Calculated properties

NiPt3Si4Zr2 (space group P-4m2, #115), neutral platinum vacancy (V_Pt) (5-fold site), calculated in a cell of 40 atoms by HSE06 → density of states within about 0.4 eV of the Fermi level 0.296 states/eV per atom
Ag2BeSnTe4 (100) (space group I-42m, #121), film thickness 12.1 Å by r2SCAN → ionization energy 5.12 eV
W, substitutional sodium impurity (Na_W), on 1 of 32 sublattice sites by MACE-MPA-0 (machine-learned potential) → substitution energy 4.01 eV
Ga2SSeTe (space group Cm, #8), chlorine dopant on a sulfur site (Cl_S), on 1 of 6 sublattice sites by r²SCAN+SOC → substitution energy 0.94 eV
MnRuIn2Sn2 (space group P4212) by BEEF-vdW (remark: doubtful: it includes the strain energy of another functional's geometry) → energy of formation 0.00 eV/atom
Al3Co (space group Cmcm, #63), neutral aluminum vacancy (V_Al) (12-fold site), 24-atom supercell, Co-rich conditions by PBEsol → defect formation energy 1.39 eV
Al, (001) film, about 12 Å thick, with copper in place of the outermost aluminum by PBEsol → density of states within about 0.2 eV of the Fermi level 0.363 states/eV per atom
Hf5C4N (space group C2/m), (100) surface, 9.4 Å film by PBEsol → work function 4.04 eV
BiCa2O4 (space group Fd-3m, #227), neutral calcium vacancy (V_Ca), calculated in a cell of 56 atoms by HSEsol → density of states within about 0.4 eV of the Fermi level 0.233 states/eV per atom
Mg8Pd2Sn3 (space group Cmmm, #65), neutral magnesium vacancy (V_Mg) (9-fold site), calculated in a cell of 26 atoms by r2SCAN → mean outward shift of the defect site's first shell of neighbours -0.259 Å, largest shift of a host atom 2.064 Å
CdZn5O6 (space group Cm), neutral Zn vacancy (site 2 of 5), 24-atom cell, from the pure elements by PBEsol+D3(BJ) (remark: doubtful: it includes the strain energy of another functional's geometry) → defect formation energy 5.89 eV
Ga2NP (010) (space group Cm, #8), film thickness 7.0 Å by r²SCAN+rVV10 → calculated smallest direct gap 1.088 eV